{"compound": "rhombohedral ordered Cd0.8Hg0.2Se", "space_group": "R3m", "system": "at 4 GPa", "method": "HSE06", "calculated band gap [eV]": 1.1}